{"formula": "BaO8SSeSr", "sg": "P3m1", "case": "(10-10) plane strained biaxially by +1%, remaining dimensions unchanged", "xc": "PBEsol", "remark": "without LO-TO splitting", "highest-frequency Γ mode without LO–TO splitting [1/cm]": 1136}
{"formula": "CCoY2Zn", "sg": "P4/mmm", "xc": "PET-OMat-S (machine-learned potential)", "remark": "without LO-TO splitting", "highest-frequency Γ mode without LO–TO splitting [1/cm]": 788}
{"formula": "Ag2AuZn3", "sg": "R-3m", "xc": "PBEsol", "remark": "without LO-TO splitting", "highest-frequency Γ mode without LO–TO splitting [1/cm]": 307}
{"formula": "Ge5S5SnTe", "sg": "P3m1", "case": "-1.2% (0001) biaxial strain", "xc": "r2SCAN+rVV10", "remark": "doubtful: it relaxed to a cell whose proportions differ from the given one's by over 8%; without LO-TO splitting", "highest-frequency Γ mode without LO–TO splitting [1/cm]": 338}
{"formula": "CaY2Ag2Au", "sg": "I4mm", "xc": "MACE-MPA-0 (machine-learned potential)", "remark": "without LO-TO splitting", "highest-frequency Γ mode without LO–TO splitting [1/cm]": 169}
{"formula": "In4GaAlN6", "sg": "P3m1", "xc": "PET-OMAD-S+D3(BJ) (machine-learned potential)", "remark": "without LO-TO splitting", "highest-frequency Γ mode without LO–TO splitting [1/cm]": 755}
{"formula": "Y2Cl2I3Br", "sg": "P1", "xc": "PET-OMat-S+D3(BJ) (machine-learned potential)", "remark": "without LO-TO splitting", "highest-frequency Γ mode without LO–TO splitting [1/cm]": 253}
{"formula": "CaSn2", "sg": "P-3m1", "xc": "PET-OMat-S (machine-learned potential)", "remark": "without LO-TO splitting", "highest-frequency Γ mode without LO–TO splitting [1/cm]": 149}
{"formula": "OSc2Zn", "sg": "R3m", "xc": "HSE06", "remark": "without LO-TO splitting", "highest-frequency Γ mode without LO–TO splitting [1/cm]": 414}
{"formula": "Y2O2ClBr", "sg": "P4mm", "case": "on the lattice of La2O2ClBr", "xc": "PBEsol", "remark": "without LO-TO splitting", "highest-frequency Γ mode without LO–TO splitting [1/cm]": 448}
{"formula": "S4VW2", "sg": "C2/m", "xc": "PET-OMat-S (machine-learned potential)", "remark": "without LO-TO splitting", "highest-frequency Γ mode without LO–TO splitting [1/cm]": 397}
{"formula": "Al5AsN2P2", "sg": "I-4m2", "case": "P = 6 GPa", "xc": "PBEsol", "remark": "without LO-TO splitting", "highest-frequency Γ mode without LO–TO splitting [1/cm]": 661}
{"formula": "Hg4Se3S", "sg": "Amm2", "case": "at 4 GPa", "xc": "Stillinger-Weber (force field)", "remark": "without LO-TO splitting", "highest-frequency Γ mode without LO–TO splitting [1/cm]": 365}
{"formula": "Na2ZrCl6", "sg": "R-3", "xc": "PET-OMAD-S+D3(BJ) (machine-learned potential)", "remark": "without LO-TO splitting", "highest-frequency Γ mode without LO–TO splitting [1/cm]": 316}
{"formula": "AlN5Sc3Y", "sg": "I4mm", "xc": "PET-MAD-S 1.6 (machine-learned potential)", "remark": "without LO-TO splitting", "highest-frequency Γ mode without LO–TO splitting [1/cm]": 801}
{"formula": "Ir2Mg3", "sg": "P-3m1", "xc": "PBEsol", "remark": "without LO-TO splitting", "highest-frequency Γ mode without LO–TO splitting [1/cm]": 345}
{"formula": "CuPtSrZn", "sg": "R3m", "case": "uniaxial [1-100] strain of +0.8%", "xc": "r²SCAN", "remark": "without LO-TO splitting", "highest-frequency Γ mode without LO–TO splitting [1/cm]": 222}
{"formula": "Al10MoNb", "sg": "P312", "xc": "PBEsol", "remark": "without LO-TO splitting", "highest-frequency Γ mode without LO–TO splitting [1/cm]": 394}
{"formula": "NbV2C2", "sg": "R-3m", "xc": "PET-OMAD-S (machine-learned potential)", "remark": "without LO-TO splitting", "highest-frequency Γ mode without LO–TO splitting [1/cm]": 638}
{"formula": "B2Co3Sc", "sg": "P6/mmm", "case": "uniaxial [11-20] strain of +1%", "xc": "PBEsol", "remark": "without LO-TO splitting", "highest-frequency Γ mode without LO–TO splitting [1/cm]": 686}
{"formula": "MoCu2", "sg": "C2/c", "xc": "EAM (force field)", "remark": "without LO-TO splitting", "highest-frequency Γ mode without LO–TO splitting [1/cm]": 260}
{"formula": "Si5Sn", "sg": "C2/m", "xc": "MACE-MPA-0 (machine-learned potential)", "remark": "without LO-TO splitting", "highest-frequency Γ mode without LO–TO splitting [1/cm]": 426}
{"formula": "ZrCuSiAs-type CeCuOSe", "case": "constrained to the CeCuOTe lattice", "xc": "MACE-MPA-0 (machine-learned potential)", "remark": "without LO-TO splitting", "highest-frequency Γ mode without LO–TO splitting [1/cm]": 337}
{"formula": "TaW6", "sg": "R-3m", "xc": "MACE-MPA-0 (machine-learned potential)", "remark": "without LO-TO splitting", "highest-frequency Γ mode without LO–TO splitting [1/cm]": 193}
{"formula": "CdNbNi2", "sg": "P4/mmm", "xc": "r²SCAN", "remark": "without LO-TO splitting", "highest-frequency Γ mode without LO–TO splitting [1/cm]": 244}
{"formula": "Cl6Cs2CuIn", "sg": "Fm-3m", "xc": "HSE06", "remark": "without LO-TO splitting", "highest-frequency Γ mode without LO–TO splitting [1/cm]": 267}
{"formula": "MgMn2Se2Te", "sg": "Imm2", "xc": "r²SCAN", "remark": "not the ground state; without LO-TO splitting", "highest-frequency Γ mode without LO–TO splitting [1/cm]": 271}
{"formula": "ordered In0.25Al0.75Sb", "sg": "P-4m2", "xc": "PBEsol", "remark": "without LO-TO splitting", "highest-frequency Γ mode without LO–TO splitting [1/cm]": 326}
{"formula": "VZn", "sg": "P21/m", "xc": "HSE06", "remark": "without LO-TO splitting", "highest-frequency Γ mode without LO–TO splitting [1/cm]": 284}
{"formula": "S2Sr3Te", "sg": "P-3m1", "xc": "r²SCAN", "remark": "without LO-TO splitting", "highest-frequency Γ mode without LO–TO splitting [1/cm]": 247}
{"formula": "GeO8Zr3", "sg": "P-43m", "xc": "MACE-MPA-0 (machine-learned potential)", "remark": "without LO-TO splitting", "highest-frequency Γ mode without LO–TO splitting [1/cm]": 712}
{"formula": "AsGa6N5", "sg": "P31m", "xc": "SevenNet-0+D3(BJ) (machine-learned potential)", "remark": "without LO-TO splitting", "highest-frequency Γ mode without LO–TO splitting [1/cm]": 488}